Simulation summary

With vdW-DF2, we obtain for ethylenediamine adsorbed on bare Cu(111) (associative (non-dissociative) adsorption at 1.14 nm⁻²) a shortest adsorbate–surface N–Cu distance of 2.27 angstrom.